Simulation summary

Compound; Symmetry; Method; Pb 6s orbital occupancy per atom; Band center ε_6s − E_VBM of occupied Pb states [eV]; Pb 6p orbital occupancy per atom; Band center ε_6p − E_VBM of occupied Pb states [eV]; Mo 4d orbital occupancy per atom; Band center ε_4d − E_VBM of occupied Mo states [eV]
PbMoO3(SeO3); P-1; r2SCAN meta-GGA; 1.9; -5.07; 0.8; -3.57; 3.4; -4.50